ordered ReS₀.₇₅Te₁.₂₅ in P3m1, No. 156 by LDA → volume per atom 20.6 Å³ per atom
NaSr₂Ta₃O₁₀ in P4/mmm, No. 123 by r2SCAN → computed smallest valence-to-conduction band gap at the same k-point 2.916 eV
CrTaNbC₃ in P3m1, No. 156 by PBE → electronic DOS in a window of about ±0.2 eV centered on the Fermi energy 0.430 states/eV per atom, spin polarisation in the vicinity of the Fermi level 23.40 %, maximum local spin moment 1.610 μ_B
Cd₃SSeTe in P3m1, No. 156, biaxial ε_∥ = +1.5%, (0001) plane by PBEsol → volume per atom 29.4 Å³ per atom